Q: What does r2SCAN+rVV10+SOC give for Pb₃CdTe₃S (space group Pmmm) (remark: doubtful: the cell and its end members may not have kept one structure)?
A: The energy of mixing ΔE_mix (reference states: Pb₃CdS₄ and Pb₃CdTe₄, both in space group Pmmm) is 22.65 meV per atom.